Simulation summary

| compound | space group | method | ΔE_f [eV/atom] |
|---|---|---|---|
| SrMgO4 | C2 | MACE-MPA-0 (machine-learned potential) | -1.82 |